compound & symmetry & method & V/N [Å³/atom] \\
\hline
orthorhombic Ti$_3$W$_4$ & Fmm2, orthorhombic & r²SCAN & 16 \\